DFT results

formula & space group & system & theory & remark & result \\
\hline
Ag3Au3Sn2 & P-6m2 & Sb substituting for Sn (site 2 of 2), 1 in 6 & LDA & doubtful & density of states within about 0.4 eV of the Fermi level 0.274 states/eV per atom \\
fcc nickel & - & - & GGA-PBE & doubtful: the average over energy may be far from the value at the Fermi level itself, and can even change the other way & spin polarisation near the Fermi level -68.95 % \\